Simulation summary

We ran rMS-RPBEl on Sc3RhCo2 in I4/mmm, No. 139 (I4/mmm configuration, 56% heteroatomic pairs) (remark: doubtful: the cells may be in different spin or electronic states, so their differences needn't come from the stated change) and found that its density of states N(E) averaged over approximately E_F ± 0.4 eV is 0.406 states/eV per atom.
We ran HSE06 on BaCa3Se4 in Cmmm and found that its calculated E_g (direct) is 2.900 eV, its G_VRH is 29.99 GPa, its isotropic Young's modulus in the Voigt–Reuss–Hill (VRH) scheme is 74.22 GPa, its Poisson's ratio (Voigt–Reuss–Hill average) is 0.237, its polycrystalline longitudinal sound velocity is 4.591 km/s and its polycrystalline transverse sound velocity is 2.695 km/s.